First-principles data

Crystal & System & Theory & Remark & ⁷¹Ga quadrupole coupling C_Q (eQV_zz/h) [MHz] & η (EFG) \\
\hline
amorphous mixed oxide of indium, gallium and zinc in the atomic proportions 1:1:4 & Ga atom (bonded to 4 O; 3.88 Å from the defect) at interstitial H (charge -1; as a hydroxyl; nearest metals Zn at 2.4 Å, Zn at 2.4 Å, Ga at 3.1 Å, In at 3.4 Å and Ga at 3.4 Å) & DFT-r2SCAN & such values missed their lab check; a learned potential made the glass; metals trap two of the electrons, and in HSE06 such forms are almost never as stable as charge +1 & -14.6 & 0.65 \\